DFT results

* the gas-phase protolysis Cu(P(CH3)3)Cp + N2H4 → Cu(P(CH3)3)(NH2NH) + CpH: r2SCAN-D4//ωB97X-D3(BJ) (remark: the same calculation in ωB97M-V missed its lab check on transition metals' reaction enthalpies) enthalpy of reaction at 298 K 114.4 kJ mol⁻¹
* heavily doped AlP (F-43m) with 1.56% substitution of P by Te ([Te] = 3.8×10²⁰ cm⁻³), periodic dopants in the neutral charge state, lattice vectors of the r2SCAN-relaxed undoped host, spin-orbit effects omitted: r²SCAN (remark: not checked against measurements) M_rms·V_cell for dopant scattering of electrons (q = 1.15 Å⁻¹, states 0.00 eV from Ec) 110 eV Å³
* α-cristobalite SiO2(101) surface with 4.9 single silanol groups per nm², band of the O-H stretch of weakly hydrogen-bonded OH bonded to Hf and Si (mixed with the O-H stretch of hydrogen-bonded OH bonded to Si; one mode per cell) at the reacting site after the step O-HfCl3* + glycol → O-HfCl2(OCH2CH2OH)* + HCl (earlier: HfCl4 binds at O-H and loses Cl as HCl), simulation cell of 1.6 nm²: GGA-PBEsol (remark: not checked against measurements; another conformer than in r2SCAN+rVV10; the product may have lower forms) IR intensity per cell with the field normal to the surface 16 km/mol
* clean WC(0001), W-terminated, etch step CH3Cl(g) → CH3 (on 3 W) + Cl (on 3 W) (CH3Cl breaking its C-Cl bond), cell area 0.88 nm²: transition-state theory on rev-vdW-DF2//r2SCAN+rVV10 (remark: not checked against measurements) base-10 logarithm of the forward rate constant in s⁻¹ at 25 °C, with the adsorbed state as the initial state 10.4, base-10 logarithm of the forward rate constant in s⁻¹ at 250 °C, with the adsorbed state as the initial state 11.6
* hydroxylated β-Ga2O3(010), with 5.8 terminal OH and 5.8 bridging OH per nm², reaction O-H* + SiCl4 → O-SiCl3* + HCl (first ligand exchange), simulation cell of area 1.37 nm²: HSE06-D3(BJ)//r2SCAN+rVV10 (remark: not checked against measurements; includes a rearrangement of the surface; other bonds change too) E(pre-reaction complex) − E(surface) − E(gas-phase reactant) -1.26 eV
* dissociation of adsorbed C2H6 into 2 adsorbed CH3 on the Al/Ru-terminated RuAl(110) surface: RPBE//rev-vdW-DF2 (remark: only an estimate, as no saddle converged) ETS − E(gas-phase reactant) 2.77 eV
* reaction Zr(cyclo[C(CH3)CHCCHCH])(CH3O)(MeCp)(CH3)* → Zr(CH3O)(MeCp)(CH3)* + cyclo[C(CH3)CHCCHCH]* on Al-terminated D023-ZrAl3(110): RPBE//rev-vdW-DF2 (remark: this method puts whole depositions too far uphill) ΔrE for separately adsorbed species 0.05 eV
* antiferrodistortive strontium titanium trioxide, substitutional Sc impurity at the Ti site (Sc_Ti), defect charge of -1: r²SCAN mean QTAIM charge q(O) of 3 atoms 2.0 Å from the centre of the defect -1.32 e, mean QTAIM charge q(O) of 3 atoms 2.1 Å from the centre of the defect -1.32 e, mean QTAIM charge q(Sr) of 8 atoms 3.4 Å from the centre of the defect 1.62 e, mean QTAIM charge q(Ti) of 3 atoms 3.9 Å from the centre of the defect 2.29 e
* the aqueous oxidation of the Ge-Si bond of GeH(SiH3)2-SiH3 (a cluster model of SiGe) by H2O2 with NH3, 3 further explicit waters, etchant at 1 mol/L, its parts already together, multistep oxidation: ωB97M-V/SMD//B3LYP-D4 (remark: this method missed its lab check) ΔEel(separated reactants → reactant complex) -20.6 kJ mol⁻¹, relative electronic energy of TS1 (Si–O bond forming, separated reactants = 0) -5.9 kJ mol⁻¹, ΔE_elec(IM), bond not yet cleaved, referenced to separated reactants -13.2 kJ mol⁻¹, electronic energy of the second transition state relative to the separated reactants (Ge-O forms, Ge-Si breaks, O-O breaks and 2 H transfers) 14.6 kJ/mol, electronic energy change from the isolated reactants to the product complex -449.1 kJ mol⁻¹
* diamond-cubic germanium in Fd-3m, F–Bi complex (F_i–Bi_Ge), at the measured lattice, charge 0, C3v symmetry, local vibrational mode: the only one, mainly a stretch of Ge-F: RPBE (remark: the cell may be too small; may depend on the cell's size and k-points) harmonic vibrational frequency 329 cm⁻¹
* aqueous-phase hydrolysis of the Ge-Si linkage by water in the GeH2F-SiH3 cluster representing SiGe, extra explicit H2O: 3, medium: pure water, path: associative, not the lowest found: r2SCAN-D4/SMD//B3LYP-D4 (remark: this method missed its lab check; rough, as a constrained structure stands in for a saddle; ωB97M-V's barriers for Ge and SiGe are far above those from measured etch rates) maximum Gibbs energy rise from the reactants or any minimum to a later transition state at 25 °C 153.9 kJ mol⁻¹
* β-Si3N4(0001) with 6.0 NH2 and 6.0 NH per nm², band of the bend of SiH bonded to two Cl and N (mixed with the symmetric Si-N stretch of NH bonded to two Si; skeletal bend at SiH bonded to two Cl and N; the lower in wavenumber of 2 such; one mode per cell) at the reacting site after the step N-H* + SiHCl3 → N-SiHCl2* + HCl, 1.5 nm² cell: r2SCAN+rVV10 (remark: such values missed their lab check in r2SCAN+rVV10; the product may have lower forms) harmonic frequency 797 cm⁻¹
* an extra W atom in phosphosilicate glass with one P to eight Si, charge +2, mean over cells' lowest sites: r²SCAN (remark: this method missed its lab check; the glass is a bond-switching model) nearest-neighbour distance from W 1.79 Å
* the reaction HCOOH* → COOH* + H* on Rh(111) precovered with 1.9 (EtCp) per nm², 1.57 nm² cell: optB88-vdW//rev-vdW-DF2 (remark: the same calculation in rev-vdW-DF2 missed its lab check on clean surfaces' barriers; the clean surface's cell may differ in width; the clean surface's value is doubtful) coverage-induced shift of the transition-state energy from its clean-surface value, both relative to the gas phase 0.05 eV
* S diffusion along the coincidence interface of Ir(111) with Si-terminated 3C-SiC(111), matched at 4:3 surface cells, rotated by 30°, SiC strained by 1.9% and 1.9%: r²SCAN (remark: this method missed its lab check; an idealized interface) ΔE_sub of S relative to the most stable S state there 0.00 eV, energy of the S–vacancy complex on Ir sites above the most stable S configuration there 0.37 eV, relative energy of the S interstitial or interstitialcy, referenced to the most stable S state there 1.52 eV
* zinc-blende gallium monoarsenide in F-43m, substitutional Ni impurity at the Ga site (Ni_Ga), ground-state structure at each charge state q: HSE (remark: a charge isn't stable at this strain) hydrostatic strain-induced shift in formation energy for charge state q = -2 at ΔV/V = +1.5%, with EF at the valence band maximum 22 meV, ΔEf at +2% biaxial strain in the (001) plane, lowest-energy defect orientation, q = -2, EF = E_VBM -281 meV, ΔE_form (+1% strain, uniaxial stress ∥ [110], q = -2, EF at VBM, most stable orientation) -70 meV